First-principles data

At the r2SCAN+rVV10 level, the reaction C2H4(g) → C2H4* (addition to dangling bonds; one C atom bonds to each site) at the two atoms of one dimer (bare Si and bare Si) on otherwise H-covered Si(001)-2×1 (2.36 nm² cell) shows a length of the new C-Si bond in the product (shorter of two) of 1.93 Å and a length of the new C-Si bond in the product (longer of two) of 1.93 Å. At the r2SCAN+rVV10 level, the reaction C3H8(g) → CH(CH3)2* + H* (dissociative adsorption; CH(CH3)2 goes to the Si atom and H to the C atom) at an atom of a step's edge and a top atom bonded to it (bare C and bare Si) on otherwise H-terminated 4H-SiC(0001) with bilayer steps (2.62 nm² simulation cell) shows a length of the new C-Si bond in the product of 1.91 Å and a length of the new H-C bond in the product of 1.10 Å. At the r2SCAN+rVV10 level, the reaction BuCHCH2 → C6H12(CH3)* (in which the surface's Si-C bond parts, with what it took from the surface in brackets; BuCHCH2 = 1-hexene) on methylated a-SiO2 representing SiOCH, with surface densities of 2.8 nm⁻² for Si-CH3 and 1.4 nm⁻² for OH (1.45 nm² periodic slab model) (remark: one patch of a glass that a learned potential made; the slab may have a lower form) shows a length of the new C-Si bond in the product of 1.85 Å and a length of the new C-C bond in the product of 1.52 Å.